When Hf₂TiVO₈ in Pm is calculated with PBEsol, the shortest distance from Hf to its first shell of neighbours is 1.909 Å and the longest distance from Hf to its first shell of neighbours is 2.150 Å.
When Hf₂Ti₂VSi₃ in Pm is calculated with PBE, the shortest distance from Hf to its first shell of neighbours is 2.670 Å and the longest distance from Hf to its first shell of neighbours is 2.906 Å.
We ran PBEsol on HfGe2Si3N8 in Cm and found that its shortest distance from Hf to its first shell of neighbours is 2.068 Å and its longest distance from Hf to its first shell of neighbours is 2.129 Å.
When ZrHfO₄ in P2₁/c is calculated with PBEsol, the shortest distance from Hf to its first shell of neighbours is 2.082 Å and the longest distance from Hf to its first shell of neighbours is 2.087 Å.
We ran PBE on HfTiCo₃GeSi₃ in Pm and found that its shortest distance from Hf to its first shell of neighbours is 2.672 Å and its longest distance from Hf to its first shell of neighbours is 3.189 Å.
When Hf₂Zr₃MoN₆ in Cm is calculated with PBE, the shortest distance from Hf to its first shell of neighbours is 2.240 Å and the longest distance from Hf to its first shell of neighbours is 2.299 Å.